First-principles data

| formula | symmetry | case | theory | result |
|---|---|---|---|---|
| Ge5Te4I | R-3m, rhombohedral | start: r²SCAN | G₀W₀@r2SCAN | lifetime of electrons at 2 eV by G0W0 7.1 fs; inelastic mean free path of electrons at 2 eV by G0W0 6.4 nm; lifetime of holes at 2 eV by G0W0 18.6 fs; inelastic mean free path of holes at 2 eV by G0W0 13.3 nm; inelastic mean free path of electrons at 5 eV by G0W0 1.5 nm |
| cubic perovskite SrNbO3 | - | - | r²SCAN | least plasma energy over polarisations 4.81 eV; ratio of the second-greatest to the greatest of the three principal plasma energies 1; share of sunlight that a flat surface absorbs 34 %; transmittance of daylight through a film 10 nm thick 97 %; plasmonic quality −ε1/ε2 at 633 nm 5.26; reflectance at 633 nm 83 % |
| Y4Rh3PtSbTe3 | R3m, rhombohedral | temperature: 300 | r2SCAN+rVV10 | lattice thermal conductivity along c at 300 K by the Boltzmann equation in r2SCAN 3.49 W/(m K) |
| Cu4AlSi | C2/m | - | r²SCAN | energy of formation -0.09 eV/atom |
| Li3Rh | P6_3/mmc, hexagonal | - | r²SCAN | net moment 0.00 μB/atom |
| Zn5Ga5SbAs4S5 | Pmm2 | - | r²SCAN | shear modulus 39 GPa; Young's modulus 99 GPa |
| BeGeAs2 (110) | I-42d, tetragonal | - | r2SCAN+rVV10 | ionization energy 5.26 eV |
| Mg5Pd5Sb | Pmm2 | - | r2SCAN+rVV10 | energy of formation -0.62 eV/atom |
| CaCl2 | Fm-3m | (111) surface | r²SCAN | ionization energy 7.66 eV |
| LiMg4Cd4 | P-3m1, trigonal | - | r²SCAN | volume 20.6 Å³/atom |
| filled skutterudite LaFe4P12 | - | wavelength: 633, thickness: 10 | r²SCAN | yellowness b* 0.0; chroma C* 1; share of sunlight that a flat surface absorbs 57 %; transmittance of daylight through a film 10 nm thick 22 %; width of the hyperbolic range of photon energy 0.00 eV; contrast of the reflectance between polarisations at 633 nm 0 points |
| LaY3SnSb3 | Pm-3m | (100) surface | r²SCAN | surface energy 0.60 J/m2 |
| ThIrSb | F-43m, cubic | temperature: 900, carriers: holes, doping: 19 | AMSET, without screening, in r2SCAN with spin-orbit coupling | mobility of holes at 900 K by AMSET 19 cm²/(V s); Seebeck coefficient with 10¹⁹ holes per cm³ at 900 K by AMSET 185 μV/K; peak power factor with holes at 900 K by AMSET 96.0 μW/(cm K²) |
| Hf3Ti2SnB8 | P-6m2 | - | r²SCAN | resistivity at 300 K of a square wire 8 nm wide in r2SCAN 27.1 μΩ cm |
| Zr3Os2AuSb3 | Imm2 | gap: HSE06, wavelength: 365, period: 100, width: 30, height: 150 | Meep, on PBEsol with the gap of HSE06 | wire-grid extinction ratio at 365 nm 51.8 dB; wire-grid transmittance at 365 nm 56 % |
| gallium monoxide (GaO) | Pnnm, orthorhombic | temperature: 300 | r²SCAN | lattice thermal conductivity in its best direction at 300 K by the Boltzmann equation in r2SCAN 29.48 W/(m K); mean lattice thermal conductivity with one isotope of each element at 300 K by the Boltzmann equation in r2SCAN 21.87 W/(m K); share of the heat-carrying phonons' scattering that is by four-phonon collisions at 300 K by the Boltzmann equation in r2SCAN 11.4 %; free path beyond which half of the heat is carried at 300 K by the Boltzmann equation in r2SCAN 42.3 nm; lattice thermal conductivity along a at 300 K by the Boltzmann equation in r2SCAN 22.26 W/(m K); lattice thermal conductivity along b at 300 K by the Boltzmann equation in r2SCAN 12.84 W/(m K) |